Experiment gives CdSe (P63mc) a shear modulus of 15.3 GPa and a Young's modulus of 50 GPa. Calculations on CdSe (space group R-3m) with PET-OMat-S+D3(BJ) (machine-learned potential) yield an arithmetic mean of the Voigt and Reuss shear moduli of 12.85 GPa, a polycrystalline Young's modulus (Hill) of 33.27 GPa, a second-order elastic constant C11 of 68.73 GPa, a second-order elastic constant C12 of 34.49 GPa, a second-order elastic constant C13 of 10.05 GPa and a second-order elastic constant C33 of 29.69 GPa.

With MACE-MPA-0 (machine-learned potential), we obtain for AgBi3O6 (space group P2/m, No. 10) an arithmetic mean of the Voigt and Reuss shear moduli of 23.91 GPa, a polycrystalline Young's modulus (Hill) of 65.28 GPa, a νH of 0.365, a longitudinal wave speed cL in a polycrystal of 3.608 km s⁻¹, a transverse sound velocity vt of the polycrystalline aggregate of 1.665 km s⁻¹ and a Debye temperature from elastic constants of 221.6 K.

Calculations on In4NP2As (space group Pm, No. 6) with GFN1-xTB (tight binding) yield an arithmetic mean of the Voigt and Reuss shear moduli of 20.86 GPa, a polycrystalline Young's modulus (Hill) of 56.27 GPa, a νH of 0.349, an empirically predicted hardness HV of 3.150 GPa, a longitudinal wave speed cL in a polycrystal of 4.148 km s⁻¹ and a transverse sound velocity vt of the polycrystalline aggregate of 1.999 km s⁻¹.

With PBEsol, we obtain for HfSeH2 (space group R3m) an arithmetic mean of the Voigt and Reuss shear moduli of 76.68 GPa, a polycrystalline Young's modulus (Hill) of 188.2 GPa, a second-order elastic constant C11 of 242.8 GPa, a second-order elastic constant C12 of 67.97 GPa and a second-order elastic constant C13 of 38.76 GPa.